Computed values

bare, unpassivated amorphous HfO2, Hf atom (in Cl3Hf; bonded to 3 Cl, and to 2 O of the surface) of reacted HfCl4 (split into Cl3Hf (on Hf and O) and Cl (on Hf)), surface coverage 0.84 nm⁻²; PBEsol ΔSCF on r²SCAN+rVV10 geometries (remark: its lab check passed, but had no case like this; one small patch, and a learned potential made the glass; other products may be lower; less sure for a transition metal in a compound); core-level Hf 4f7/2 binding-energy shift (relative to the substrate's own line) 0.51 eV